Simulation summary

Calculations on an In atom (bonded to 6 O; 2.76 Å from the defect) at interstitial H (charge -1; as a hydroxyl; nearest metals Zn at 2.3 Å, Ga at 2.3 Å, In at 2.6 Å, In at 2.8 Å and In at 2.8 Å) in amorphous InGaZnO4 with a low mass density of 4.75 g cm⁻³ with r2SCAN (remark: not checked against measurements; a learned potential made the glass; it may ionize in a larger cell; metals trap two of the electrons, and in HSE06 such forms are almost never as stable as charge +1; includes a lasting rearrangement of the glass; without the cell's charged background, about 0.2 eV higher per unit of positive charge; with the core hole its sign may differ) yield an initial-state indium 1s core-electron binding energy minus its mean value in the film without defects of -0.10 eV and a change in the atom's initial-state In 1s binding energy on introducing the defect of -0.06 eV.

Calculations on an In atom (bonded to 5 O and 1 H; to 5 O without the defect; 1.97 Å from the defect) at interstitial H (charge -1; as H on metal; nearest metals Zn at 1.8 Å, In at 2.0 Å, In at 2.1 Å, Zn at 3.2 Å and In at 3.3 Å) in a-InGaZnO (In:Ga:Zn = 10:1:1) with r2SCAN (remark: not checked against measurements; a learned potential made the glass; usually not the lowest form at this charge; without the cell's charged background, about 0.2 eV higher per unit of positive charge; with the core hole its sign may differ) yield an initial-state indium 1s core-electron binding energy minus its mean value in the film without defects of -0.17 eV and a change in the atom's initial-state In 1s binding energy on introducing the defect of 0.01 eV.

Calculations on an In atom (bonded to 5 O; 3.14 Å from the defect) at an O vacancy holding two H (charge +2; as one H on metal and a hydroxyl; the missing O was bonded to 3 In; nearest metals In at 1.9 Å, In at 2.1 Å, In at 2.3 Å, In at 3.1 Å and Ga at 3.3 Å) in a-InGaZnO (In:Ga:Zn = 2:1:1) with r2SCAN (remark: not checked against measurements; a learned potential made the glass; without the cell's charged background, about 0.2 eV higher per unit of positive charge; with the core hole its sign may differ) yield an initial-state indium 1s core-electron binding energy minus its mean value in the film without defects of 0.36 eV and a change in the atom's initial-state In 1s binding energy on introducing the defect of 0.33 eV.

Calculations on an In atom (neighbours O at 2.05, 2.12, 2.16, 2.18 and 2.23 Å; nearest metal Ga at 2.99 Å) in amorphous In-Ga-O with In:Ga = 3:1 (quenched structure 1, no defects) with r2SCAN (remark: not checked against measurements; a learned potential made the glass) yield an initial-state indium 1s core-electron binding energy minus its mean value in the film without defects of 0.17 eV.

Calculations on an In atom (bonded to 4 O and 1 H; to 5 O without the defect; 1.79 Å from the defect) at interstitial H (charge -1; as H on metal; nearest metals Zn at 1.7 Å, In at 1.8 Å, Zn at 2.7 Å, Zn at 2.8 Å and Zn at 2.8 Å) in amorphous In-Zn-O with In:Zn = 1:1 with r2SCAN (remark: not checked against measurements; a learned potential made the glass; usually not the lowest form at this charge; without the cell's charged background, about 0.2 eV higher per unit of positive charge; with the core hole its sign may differ) yield an initial-state indium 1s core-electron binding energy minus its mean value in the film without defects of 0.27 eV and a change in the atom's initial-state In 1s binding energy on introducing the defect of -0.29 eV.

Calculations on an In atom (bonded to 5 O; to 6 O without the defect; 2.52 Å from the defect) at an O vacancy (charge 0; the missing O was bonded to 2 In and 2 Zn; nearest metals Zn at 1.7 Å, In at 2.0 Å, Zn at 2.3 Å, In at 2.5 Å and In at 3.2 Å) in a-InGaZnO (In:Ga:Zn = 3:1:2) with r2SCAN (remark: not checked against measurements; a learned potential made the glass; it may ionize in a larger cell; with the core hole its sign may differ) yield an initial-state indium 1s core-electron binding energy minus its mean value in the film without defects of -0.14 eV and a change in the atom's initial-state In 1s binding energy on introducing the defect of 0.15 eV.

Calculations on an In atom (bonded to 5 O; to 6 O without the defect; 1.93 Å from the defect) at an O vacancy (charge +2; the missing O was bonded to 4 In; nearest metals In at 1.9 Å, In at 2.3 Å, In at 2.6 Å, In at 2.8 Å and In at 3.0 Å) in In2O3 in the amorphous state with r2SCAN (remark: not checked against measurements; a learned potential made the glass; without the cell's charged background, about 0.2 eV higher per unit of positive charge; with the core hole its sign may differ) yield an initial-state indium 1s core-electron binding energy minus its mean value in the film without defects of 0.29 eV and a change in the atom's initial-state In 1s binding energy on introducing the defect of 0.46 eV.

Calculations on an In atom (bonded to 4 O; to 5 O without the defect; 2.38 Å from the defect) at an O vacancy holding one H (charge -1; as H on metal; the missing O was bonded to 3 In and 1 Zn; nearest metals In at 1.9 Å, In at 2.2 Å, In at 2.2 Å, In at 2.4 Å and Zn at 2.9 Å) in a-InGaZnO (In:Ga:Zn = 4:2:3) with r2SCAN (remark: not checked against measurements; a learned potential made the glass; it may ionize in a larger cell; metals trap two of the electrons, and in HSE06 such forms are almost never as stable as charge +1; without the cell's charged background, about 0.2 eV higher per unit of positive charge; with the core hole its sign may differ) yield an initial-state indium 1s core-electron binding energy minus its mean value in the film without defects of 0.10 eV and a change in the atom's initial-state In 1s binding energy on introducing the defect of 0.32 eV.

Calculations on an In atom (bonded to 6 O; to 5 O without the defect; 3.94 Å from the defect) at interstitial H (charge -1; as H on metal; nearest metals Zn at 1.7 Å, Zn at 1.8 Å, In at 2.6 Å, In at 2.9 Å and Ga at 3.0 Å) in amorphous In-Ga-Zn oxide (In:Ga:Zn = 5:1:6) with r2SCAN (remark: not checked against measurements; a learned potential made the glass; usually not the lowest form at this charge; without the cell's charged background, about 0.2 eV higher per unit of positive charge; with the core hole its sign may differ) yield an initial-state indium 1s core-electron binding energy minus its mean value in the film without defects of 0.04 eV and a change in the atom's initial-state In 1s binding energy on introducing the defect of -0.23 eV.